According to LDA, the AcBbA BcCaB → AcBbA CaAbC sliding pathway of bilayer α-In$_{2}$Se$_{3}$ with its four-coordinate sides face to face (at -1% biaxial strain, sites lettered from the bottom, anions in capitals) (remark: not checked against measurements; a layer's own planes slip at some shifts, so it may keep its form only by symmetry; a change to the β form may be easier than sliding) has a barrier height along the sliding path of 19.86 meV per unit cell and a lateral sliding barrier divided by the in-plane cell area of 1.476 meV Å⁻².

At the r²SCAN+rVV10 level, a parallel bilayer heterojunction with GaSe beneath PtSe$_{2}$ sliding into the AbbA CaB state from the AbbA BcA state (sites lettered from the bottom, anions in capitals, strained to a common lattice) (remark: not checked against measurements) shows a sliding barrier (out of AbbA CaB stacking) of 18.23 meV per unit cell, a sliding barrier per area (out of AbbA CaB stacking) of 1.522 meV/Å² and a sliding barrier (out of AbbA BcA stacking) of 15.68 meV per unit cell.

At the LDA level, a bilayer of α-In2Se3-type Ga2S3 (fourfold side down) on α-In2Se3-type Ga2S3 (fourfold side up) sliding from AcBbA BcCaB to AcBbA CaAbC stacking (sites lettered from the bottom, anions in capitals) (remark: not checked against measurements; a change to the β form may be easier than sliding) shows a barrier height along the sliding path of 13.92 meV per unit cell and a lateral sliding barrier divided by the in-plane cell area of 1.273 meV Å⁻².

At the optB86b-vdW level, parallel bilayer WS$_{2}$ on the sliding pathway with initial state AbA BcB and final state AbA CaC (under a vertical pressure of 4 GPa, sites lettered from the bottom, anions in capitals) (remark: not checked against measurements; sensitive to the choice of valence shells) shows a barrier height along the sliding path of 37.15 meV per unit cell, a lateral sliding barrier divided by the in-plane cell area of 4.273 meV Å⁻² and a critical shear stress for interlayer sliding of 1173 MPa.